Simulation summary

- reaction Si(CH3)(OCH(CH2N(CH3)2)(CH3))* → SiOCH(CH2N(CH3)2)(CH3)* + CH3* on Ni(111): optB88-vdW//rev-vdW-DF2 (remark: the same calculation in rev-vdW-DF2 missed its lab check) transition-state energy relative to the adsorbed reactant 1.04 eV
- the reaction SiClI* → SiI* + Cl* on Si-terminated NiSi2(111): rev-vdW-DF2 (remark: this method missed its lab check) transition-state energy relative to the adsorbed reactant 0.20 eV
- CH2OH(a) → HCHO(a) + H(a) on the Rh(211) facet: rev-vdW-DF2 (remark: this method missed its lab check) transition-state energy relative to the adsorbed reactant 0.56 eV
- OH* → H* + O* on O-precovered Ir(111) (5.8 O atoms/nm²), cell cross-section 1.03 nm^2: RPBE//rev-vdW-DF2 (remark: the barrier may be too high, as the path starts above the reactants' lowest state) transition-state energy relative to the adsorbed reactant 1.51 eV, activation energy of the reverse reaction from the separately adsorbed products 1.15 eV, change in transition-state energy from the clean surface, with both energies relative to the gas 0.48 eV
- reaction (Cp)* → CHCHCHCHCH* on Ni/Si-terminated NiSi(111): rev-vdW-DF2 (remark: this method missed its lab check) transition-state energy relative to the adsorbed reactant 1.62 eV
- the reaction SiHCl2* → SiCl2* + H* on Co/Si-terminated CoSi2(110): RPBE//rev-vdW-DF2 transition-state energy relative to the adsorbed reactant 0.09 eV
- CCO* → CO* + C* on Mo(321): RPBE//rev-vdW-DF2 transition-state energy relative to the adsorbed reactant 0.85 eV
- CH2CCHCC* → CHCCHCC* + H* on Al/Rh-terminated RhAl(110): RPBE//rev-vdW-DF2 transition-state energy relative to the adsorbed reactant 0.62 eV
- the reaction CH3C(CH3)CH3* → CH3C(CH2)CH3* + H* on Ru(10-11): RPBE//rev-vdW-DF2 transition-state energy relative to the adsorbed reactant 0.07 eV
- reaction Mo(N(CH3)2)4* → Mo(CH3NCH2)(N(CH3)2)3* + H* on Si-terminated hexagonal MoSi2(10-11): optB88-vdW//rev-vdW-DF2 (remark: the same calculation in rev-vdW-DF2 missed its lab check; the barrier may be too low, as DFT didn't follow the whole path) transition-state energy relative to the adsorbed reactant 0.97 eV, apparent activation barrier, referenced to the gas-phase reactant -1.52 eV
- CH2CH* → CH2C* + H* step on the Al-terminated γ-TiAl(110) slab: optB88-vdW//rev-vdW-DF2 (remark: the same calculation in rev-vdW-DF2 missed its lab check) transition-state energy relative to the adsorbed reactant 0.33 eV
- reaction Al(iPr-amd)I2* → AlI2* + iPr-amd* on Al-terminated θ-CuAl2(001), iPr-amd: N,N'-diisopropylacetamidinate: rev-vdW-DF2 (remark: this method missed its lab check; the saddle has no imaginary mode on a rigid slab; the surface itself rearranges; further bonds break past the saddle) transition-state energy relative to the adsorbed reactant 1.24 eV, apparent activation barrier, referenced to the gas-phase reactant -0.15 eV